Simulation summary

Compound; Space group; System; Functional; Remark; Specific surface energy [J m-2]
Pt4Ni4Ga; I4/mmm; (100) surface, 7.8 Å film; DFT-HSE06; doubtful: it includes the strain energy of another functional's geometry; 1.95
Th2N2Se; P-3m1; (11-20) surface, 6.0 Å film; DFT-HSE06; -; 1.18